With r2SCAN+rVV10 shifted to the HSE06 gap, we obtain for RbSrIrCl6 (P312) an ordinary refractive index at 589 nm of 1.75 and a refractive index nc at 589 nm of 1.74.